Au substituting for Cu in MgCuO2 (space group Cmme) (1 in 8) was studied in DFT-HSE06 (remark: doubtful: the cells may differ in a second way, such as a distortion that only some of them made, so their differences needn't come from the stated change), where its substitution energy equals 2.04 eV.
Aluminum-site bismuth in A15 Mo₃Al (space group Pm3̄n, #223) (1 in 8) was studied in DFT-PBEsol, where its substitution energy equals 2.64 eV.
Within DFT-HSE06, $\mathrm{Br_{Se}}$ in Cl$_{5}$Cs$_{2}$NbSe (space group I4mm, tetragonal) (substituted fraction x = 1/4) (remark: doubtful: it includes the strain energy of another functional's geometry) is found to have a substitution energy of -0.96 eV.
Within PET-OMat-S (machine-learned potential), Au substituting for Cu (site 5 of 5) in AgCu7 (space group P2/m) (1 in 28) is found to have a substitution energy of -0.17 eV.
$\mathrm{P_{Si}}$ (site 2 of 5) in Si$_{5}$Sn$_{2}$ (space group C2/m, monoclinic) (substituted fraction x = 1/30) was studied in r2SCAN+rVV10, where its substitution energy equals 0.46 eV.
Within SevenNet-l3i5 (machine-learned potential), $\mathrm{As_{S}}$ (8-fold site) in NpS$_{2}$ (space group P4/nmm, tetragonal) (substituted fraction x = 1/16) is found to have a substitution energy of -0.39 eV.
$\mathrm{W_{Nb}}$ in B$_{2}$Nb (space group P$\bar{3}$m1, trigonal) (substituted fraction x = 1/18) was studied in DFT-PBEsol, where its substitution energy equals 1.90 eV.
$\mathrm{Sn_{Si}}$ (site 1 of 3) in Ni$_{2}$PtSi$_{3}$ (space group R3m, rhombohedral) (substituted fraction x = 1/12) was studied in DFT-HSE06, where its substitution energy equals 0.23 eV.
$\mathrm{Te_{As}}$ (site 3 of 3) in As$_{5}$Ga$_{5}$InP (space group P2, monoclinic) (substituted fraction x = 1/10) was studied in MACE-MPA-0+D3(BJ) (machine-learned potential), where its substitution energy equals 0.15 eV.
A Ge-for-Sn substitution (Ge_Sn) in Cu₂HgSnTe₄ (space group I-42m) (1 in 4) was studied in DFT-r2SCAN, where its substitution energy equals 0.39 eV.
Within DFT-PBEsol, Zn substituting for Ga (site 1 of 3) in In3Ga3As2Sb4 (space group Pmm2) (1 in 6) is found to have a substitution energy of 0.39 eV.
Within DFT-r2SCAN, $\mathrm{Ca_{V}}$ in O$_{8}$V$_{2}$Zn$_{3}$ (space group Cmce, orthorhombic) (substituted fraction x = 1/4) (remark: doubtful) is found to have a substitution energy of 6.41 eV.
$\mathrm{Lu_{Sc}}$ in Ge$_{3}$La$_{3}$Sc$_{2}$ (space group P6$_{3}$/mcm, hexagonal) (substituted fraction x = 1/8) was studied in r2SCAN+SOC (remark: doubtful: it includes the strain energy of another functional's geometry), where its substitution energy equals -0.05 eV.
$\mathrm{Hg_{Zn}}$ (site 1 of 5) in MgSeTe$_{5}$Zn$_{5}$ (space group P1, triclinic) (substituted fraction x = 1/10) was studied in DFT-HSE06 (remark: doubtful: it includes the strain energy of another functional's geometry), where its substitution energy equals 0.80 eV.
Within r2SCAN+rVV10, $\mathrm{Ru_{Hf}}$ in HfSe$_{3}$ (space group P2$_{1}$/m, monoclinic) (substituted fraction x = 1/8) is found to have a substitution energy of 4.79 eV.
A vanadium substitutional on Mn in G-phase Al$_{12}$Mn (substituted fraction x = 1/4) was studied in r2SCAN+rVV10, where its substitution energy equals -0.08 eV.